First-principles data

Calculations on In3NP2 in P3m1 (+1.6% biaxial strain in the (0001) plane) with r²SCAN yield an out-of-plane strain normal to (0001) of -0.918 %. Calculations on Ge2Bi2S2Te3 in R3m, #160 ((0001)-plane biaxial strain: -1.6%) with r2SCAN+rVV10 yield an out-of-plane strain normal to (0001) of 1.608 %. With r²SCAN, we obtain for Ni2Ge in P-62m (-1% biaxial strain in the (0001) plane) an out-of-plane strain normal to (0001) of 1.998 %. With GGA-PBEsol, we obtain for Ba6Re2N6O in R-3, #148 ((0001)-plane biaxial strain: -0.8%) an out-of-plane strain normal to (0001) of 0.656 %.